DFT results

We ran r2SCAN meta-GGA on CaLaPd5Sb2 (P4/mmm) and found that its resistivity times mean free path along worst axis is 27.9 ×10⁻¹⁶ Ω m².
When Pt2SbTe3 (P-3m1) is calculated with r2SCAN+rVV10, the resistivity times mean free path along worst axis is 26.9 ×10⁻¹⁶ Ω m².